Formula, Case, Method, Remark, "Ionisation energy (from the bulk band edge, polarization's positive face) [eV]", "Ionisation energy (from the bulk band edge, polarization's negative face) [eV]"
"freestanding Hf₀.₅Zr₀.₅O₂ membrane with (011) faces and 7 cation layers, derived from the polar oIII polymorph (Pca2_1)", "polar axis c, Hf and Zr in alternate planes, bare", one-shot HSE06 on r2SCAN+rVV10 orbitals and geometries, this method missed its lab check; it may have no barrier to the lower form; only metastable; the k-mesh can miss a band edge, 6.22, 8.04